Calculated properties

compound & case & method & remark & result \\
\hline
Mo((CH$_3$)$_3$CN)2* → Mo((CH$_3$)$_3$CN)* + (CH$_3$)$_3$CN* on the Mo(110) surface & - & r2SCAN+rVV10//rev-vdW-DF2 & the same calculation in rev-vdW-DF2 missed its lab check; a ligand is bound by another atom than usual; the saddle is mainly another motion than the bond's breaking & E$_a$ from the adsorbed reactant 0.53 eV \\
dissociation of adsorbed CHCHC into adsorbed CCHC and H on Ni(111) & - & optB88-vdW//rev-vdW-DF2 & the same calculation in rev-vdW-DF2 missed its lab check & E$_a$ from the adsorbed reactant 0.84 eV \\
reaction Ru(cyclo[C(CH(CH3)2)CHCHC(CH2)CHCH])(chd)* → Ru(chd)* + cyclo[C(CH(CH3)2)CHCHC(CH2)CHCH]* on Ru(0001) & chd: 1,3-cyclohexadiene & RPBE//rev-vdW-DF2 & - & E$_a$ from the adsorbed reactant 0.39 eV \\
elementary step Rh(CF$_3$C(O)CC(CF$_3$)O)(ads) → Rh(ads) + CF$_3$C(O)CC(CF$_3$)O(ads) on the Rh(111) surface & - & optB88-vdW//rev-vdW-DF2 & the same calculation in rev-vdW-DF2 missed its lab check & E$_a$ from the adsorbed reactant 0.43 eV \\
Cl loss from adsorbed Mo(NH)Cl to give Mo(NH)* and Cl* on β-Mo$_2$N(001) with Mo/N termination & - & optB88-vdW//rev-vdW-DF2 & the same calculation in rev-vdW-DF2 missed its lab check & E$_a$ from the adsorbed reactant 0.98 eV \\
surface reaction SiH$_2$OCH(CH$_3$)$_2$_ads → CH$_3$CH(CH$_3$)O_ads + SiH$_2$_ads on C54 TiSi$_2$(111), Si termination & - & RPBE//rev-vdW-DF2 & the top lies below the separated reactants or products & E$_a$ from the adsorbed reactant 0.22 eV \\
reaction SiH* → H* + Si* on Mo/Si-terminated tetragonal MoSi2(110) & - & rev-vdW-DF2 & this method missed its lab check & E$_a$ from the adsorbed reactant 0.19 eV \\
reaction ring-C6* → chain-C6* on Al-terminated γ-TiAl(110) & chain-C6: a chain of bare carbon atoms, ring-C6: a ring of bare carbon atoms & optB88-vdW//rev-vdW-DF2 & the same calculation in rev-vdW-DF2 missed its lab check; the surface itself rearranges & E$_a$ from the adsorbed reactant 0.49 eV \\
reaction HCN(a) → CN(a) + H(a) on PtSi(011), Si termination, b < a < c axis convention & - & RPBE//rev-vdW-DF2 & the saddle is mainly another motion than the bond's breaking & E$_a$ from the adsorbed reactant 0.80 eV; transition-state energy referenced to the vapour-phase reactant 0.04 eV \\
SiH$_3$Br(a) → SiH$_3$(a) + Br(a) on the Si-terminated (10$\bar{1}$2) face of TaSi$_2$ & - & rev-vdW-DF2 & this method missed its lab check; it probably has a faster way to split & E$_a$ from the adsorbed reactant 0.29 eV; transition-state energy referenced to the vapour-phase reactant -0.07 eV \\
elementary step SiICH$_2$CHCH$_2$* → CH$_2$CHCH$_2$* + SiI* on NiSi(111) with mixed Ni/Si termination & - & optB88-vdW//rev-vdW-DF2 & the same calculation in rev-vdW-DF2 missed its lab check; the surface itself rearranges & E$_a$ from the adsorbed reactant 0.91 eV \\
the reaction AlH(N(CH3)3)* → AlH* + N(CH3)3* on Pt(111) & - & r2SCAN+rVV10//rev-vdW-DF2 & the same calculation in rev-vdW-DF2 missed its lab check; a pose with a barely broken bond is lower & E$_a$ from the adsorbed reactant 0.78 eV \\